Task: estimate the r2SCAN result for EuBN2 (space group R-3c, #167).
Answer: DOS at the Fermi level 0.27 per eV per atom